Computed values

formula  space group  method  result
Y$_{2}$MoO$_{5}$  #62  r²SCAN+U  mean phonon frequency ⟨ω⟩ for Y atoms 199 cm-1; mean phonon frequency ⟨ω⟩ for Mo atoms 252 cm-1; mean phonon frequency ⟨ω⟩ for O atoms 432 cm-1
CuMgCoF$_{6}$  #15  r²SCAN+U  mean phonon frequency ⟨ω⟩ for Cu atoms 201 cm-1; mean phonon frequency ⟨ω⟩ for Mg atoms 345 cm-1; mean phonon frequency ⟨ω⟩ for Co atoms 222 cm-1; mean phonon frequency ⟨ω⟩ for F atoms 301 cm-1
Gd2WO6  P212121  r2SCAN meta-GGA  mean phonon frequency ⟨ω⟩ for Gd atoms 133 cm-1; mean phonon frequency ⟨ω⟩ for W atoms 192 cm-1; mean phonon frequency ⟨ω⟩ for O atoms 436 cm-1
MnSe$_{2}$O$_{5}$  #60  r²SCAN+U  mean phonon frequency ⟨ω⟩ for Mn atoms 184 cm-1; mean phonon frequency ⟨ω⟩ for Se atoms 245 cm-1; mean phonon frequency ⟨ω⟩ for O atoms 409 cm-1
alpha-magnesium pyrovanadate  -  r2SCAN meta-GGA  mean phonon frequency ⟨ω⟩ for Mg atoms 308 cm-1; mean phonon frequency ⟨ω⟩ for V atoms 414 cm-1; mean phonon frequency ⟨ω⟩ for O atoms 458 cm-1
Ba2AgAlS4  P21/c  r²SCAN+rVV10  mean phonon frequency ⟨ω⟩ for Ag atoms 77 cm-1; mean phonon frequency ⟨ω⟩ for Ba atoms 85 cm-1; mean phonon frequency ⟨ω⟩ for Al atoms 332 cm-1; mean phonon frequency ⟨ω⟩ for S atoms 217 cm-1
hexagonal pentatitanium trisilicide  -  r2SCAN meta-GGA  mean phonon frequency ⟨ω⟩ for Ti atoms 240 cm-1; mean phonon frequency ⟨ω⟩ for Si atoms 316 cm-1
ν-dysprosium orthoborate  -  r2SCAN meta-GGA  mean phonon frequency ⟨ω⟩ for Dy atoms 139 cm-1; mean phonon frequency ⟨ω⟩ for B atoms 906 cm-1; mean phonon frequency ⟨ω⟩ for O atoms 495 cm-1